Simulation summary

Ir3Si5 (space group P21/c), interstitial Fe by the study of a defect in HSE06 (with r²SCAN's lattice and size correction) -> defect's donor level by HSE06, below the conduction-band bottom 1.41 eV, defect's deepest level by HSE06, from the nearer band edge 0.11 eV
Sc4Ti3O12 (space group P-1), interstitial N by the study of a defect in HSE06 (with r²SCAN's lattice and size correction) -> defect's donor level by HSE06, below the conduction-band bottom 2.02 eV, defect's acceptor level by HSE06, above the valence-band top 2.55 eV, defect's deepest level by HSE06, from the nearer band edge 2.12 eV
Lu3TaO7 (space group C2221), F on O's site by the study of a defect in HSE06 (in r²SCAN's lattice) -> defect's donor level by HSE06, below the conduction-band bottom 1.36 eV, defect's acceptor level by HSE06, above the valence-band top 3.76 eV, defect's deepest level by HSE06, from the nearer band edge 1.36 eV
chalcopyrite MgSiAs₂, In-on-Mg substitution by a hydrogen-like model (on r²SCAN's band mass) (remark: a hydrogen-like estimate) -> defect's donor level by HSE06, below the conduction-band bottom 0.04 eV, defect's deepest level by HSE06, from the nearer band edge 0.04 eV
CdAlSbS (space group R3m), Zr-on-Cd substitution by the study of a defect in HSE06 (with r²SCAN+rVV10's lattice and size correction) -> defect's donor level by HSE06, below the conduction-band bottom 0.02 eV, defect's deepest level by HSE06, from the nearer band edge 0.26 eV
ZnIn₂SnP₄ (space group I4̄2m), As-on-Zn substitution by the study of a defect in HSE06 (with r²SCAN's lattice and size correction) -> defect's donor level by HSE06, below the conduction-band bottom 0.11 eV, defect's deepest level by HSE06, from the nearer band edge 0.39 eV
Ga₈BiAs₇ (space group F4̄3m), Se-on-Bi substitution by a hydrogen-like model (on r²SCAN's band mass) (remark: a hydrogen-like estimate) -> defect's donor level by HSE06, below the conduction-band bottom 0.00 eV, defect's deepest level by HSE06, from the nearer band edge 0.00 eV
cubic pyrochlore Sc₂Ge₂O₇, Ta-on-Sc substitution by the study of a defect in HSE06 (with r²SCAN's lattice and size correction) -> defect's donor level by HSE06, below the conduction-band bottom 1.49 eV, defect's acceptor level by HSE06, above the valence-band top 5.51 eV, defect's deepest level by HSE06, from the nearer band edge 2.10 eV
LaMo2SbO9 (space group C2/c), Sr on La's site by the study of a defect in HSE06 (with r²SCAN's lattice and size correction) -> defect's donor level by HSE06, below the conduction-band bottom 3.36 eV, defect's acceptor level by HSE06, above the valence-band top 1.05 eV, defect's deepest level by HSE06, from the nearer band edge 1.05 eV
Be2Sn2AsP3 (space group C2), O on P's site by the study of a defect in HSE06 (with r²SCAN's lattice and size correction) -> defect's donor level by HSE06, below the conduction-band bottom 1.24 eV, defect's acceptor level by HSE06, above the valence-band top 0.24 eV, defect's deepest level by HSE06, from the nearer band edge 0.24 eV
Y₃BiS₆ (space group P2₁/m), Ti-on-Y substitution by the study of a defect in HSE06 (with r²SCAN's lattice and size correction) -> defect's donor level by HSE06, below the conduction-band bottom 1.14 eV, defect's acceptor level by HSE06, above the valence-band top 2.19 eV, defect's deepest level by HSE06, from the nearer band edge 1.14 eV
InF (space group Pbcm), interstitial Cl by the study of a defect in HSE06 (with r²SCAN+rVV10's lattice and size correction) -> defect's donor level by HSE06, below the conduction-band bottom 0.33 eV, defect's acceptor level by HSE06, above the valence-band top 0.61 eV, defect's deepest level by HSE06, from the nearer band edge 0.33 eV
Ga₃AlP₄ (space group P4̄3m), Mn-on-Al substitution by the study of a defect in HSE06 (with r²SCAN's lattice and size correction) -> defect's donor level by HSE06, below the conduction-band bottom 2.19 eV, defect's acceptor level by HSE06, above the valence-band top 0.47 eV, defect's deepest level by HSE06, from the nearer band edge 0.47 eV
BiSb₃Te₆ (space group R3m), Nb-on-Sb substitution by the study of a defect in HSE06 (with r²SCAN+rVV10's lattice and size correction) -> defect's donor level by HSE06, below the conduction-band bottom 0.33 eV, defect's deepest level by HSE06, from the nearer band edge 0.22 eV
Bi₂MoO₆ (space group Aea2), Cr-on-Bi substitution by the study of a defect in HSE06 (with r²SCAN's lattice and size correction) -> defect's donor level by HSE06, below the conduction-band bottom 1.91 eV, defect's acceptor level by HSE06, above the valence-band top 3.05 eV, defect's deepest level by HSE06, from the nearer band edge 1.49 eV
SrCaU₂O₈ (space group R3̄m), Sc-on-Ca substitution by the study of a defect in HSE06 (with r²SCAN's lattice and size correction) -> defect's donor level by HSE06, below the conduction-band bottom 1.11 eV, defect's deepest level by HSE06, from the nearer band edge 1.11 eV
Bi4Sb2S9 (space group C2/c), Ge on Bi's site by the study of a defect in HSE06 (with r²SCAN+rVV10's lattice and size correction) -> defect's donor level by HSE06, below the conduction-band bottom 0.96 eV, defect's acceptor level by HSE06, above the valence-band top 1.03 eV, defect's deepest level by HSE06, from the nearer band edge 0.96 eV
Mg₃ZnO₄ (space group Pm3̄m), Sb-on-Zn substitution by a hydrogen-like model (on r²SCAN's band mass) (remark: a hydrogen-like estimate) -> defect's donor level by HSE06, below the conduction-band bottom 0.03 eV
wurtzite GaN (space group P6₃mc), P-on-Ga substitution by a hydrogen-like model (on r²SCAN's band mass) (remark: a hydrogen-like estimate) -> defect's donor level by HSE06, below the conduction-band bottom 0.03 eV, defect's deepest level by HSE06, from the nearer band edge 0.11 eV
SbAsSe3 (space group Pnma), Se on Sb's site by the study of a defect in HSE06 (with r²SCAN+rVV10's lattice and size correction) -> defect's donor level by HSE06, below the conduction-band bottom 0.56 eV, defect's acceptor level by HSE06, above the valence-band top 0.43 eV, defect's deepest level by HSE06, from the nearer band edge 0.43 eV
CaTiGeO5 (space group C2/c), Nb on Ti's site by the study of a defect in HSE06 (with r²SCAN's lattice and size correction) -> defect's donor level by HSE06, below the conduction-band bottom 0.51 eV, defect's deepest level by HSE06, from the nearer band edge 0.51 eV
CdAlSbSe (space group R3m), Fe on Al's site by the study of a defect in HSE06 (with r²SCAN's lattice and size correction) -> defect's donor level by HSE06, below the conduction-band bottom 1.27 eV, defect's acceptor level by HSE06, above the valence-band top 0.61 eV, defect's deepest level by HSE06, from the nearer band edge 0.61 eV
1T-HfS2 (space group P-3m1), W on Hf's site by the study of a defect in HSE06 (with r²SCAN+rVV10's lattice and size correction) -> defect's donor level by HSE06, below the conduction-band bottom 1.16 eV, defect's acceptor level by HSE06, above the valence-band top 1.11 eV
Bi₇Ta₃O₁₈ (space group P1), Sn-on-Bi substitution by the study of a defect in HSE06 (with r²SCAN's lattice and size correction) -> defect's donor level by HSE06, below the conduction-band bottom 1.17 eV, defect's acceptor level by HSE06, above the valence-band top 2.52 eV, defect's deepest level by HSE06, from the nearer band edge 1.17 eV